Simulation summary

TASK predicts that RbNa2Bi (Cmcm) has a calculated E_g of 0.95 eV. HSE12 gives InSbSe₂Te (P3m1) a calculated lowest direct bandgap of 0.997 eV. PET-OMat-S (machine-learned potential) gives BaMgCdGa₂ (F222) a formation energy from the elements of -0.35 eV atom⁻¹. PBEsol predicts that Mg₃CdZn₂S₆ (Cm) has a cell volume per atom of 21.8 Å³/atom. EAM (force field) gives Mo₆Al₇ (R-3m) (+1% uniaxial strain along [0001]) (remark: doubtful: it relaxed to a cell whose proportions differ from the given one's by over 8%) a strain-induced change in total energy of 1.046 meV atom⁻¹ and a uniaxial stress σ (positive in tension) of 2.082 GPa. r²SCANh+SOC gives PbZrS₃ (Pm-3m) a calculated E_g of 1.11 eV. rigid-ion Morse (force field) gives ordered BaZr₀.₇₅Ti₀.₂₅O₃ (P4/mmm) (at 2 GPa) a cell volume per atom of 14.2 Å³/atom. PBEsol predicts that PtTi (C2/m) has a theoretical density of 13.20 g/cc, an avg. NN distance r_NN of 2.619 angstrom, a lattice parameter along the a axis of 9.274 angstrom, a length of lattice vector b of 2.778 angstrom, a length of lattice vector c of 4.789 angstrom and an angle between the a and c axes of the conventional cell of 97.76 °. PBEsol gives SiC (silicon carbide) (I-4) a c33 of 380.2 GPa, a c44 of 182.5 GPa, a ν (Hill average) of 0.198, an empirical-model Hv of 22.63 GPa, an aggregate compressional wave velocity V_P of 11.32 km s⁻¹ and a shear sound speed (polycrystalline) of 6.946 km s⁻¹. Measurements on SiC (alpha, P63mc) find a Knoop hardness of 2480 kgf/mm² (abrasive grade, about 98% SiC). Measurements on SiC (phase not stated) find a Poisson's ratio of 0.19 (bulk value), a longitudinal speed of sound of 13.06 km/s and a transverse speed of sound of 7485 m/s (ceramic). HSEsol gives ordered VMoSe₀.₅Te₃.₅ (P3m1) (on the lattice of W2Mo2SeTe7) a magnetization M of 0.17 μB/atom. PET-OMat-S (machine-learned potential) gives KFe2S2 (I4/mmm) a cell volume per atom of 17.1 Å³/atom. PBEsol gives BeMg₃S₄ (P-43m) (remark: doubtful) a hole eff. mass (directional harmonic avg.) of 0.707 m_0.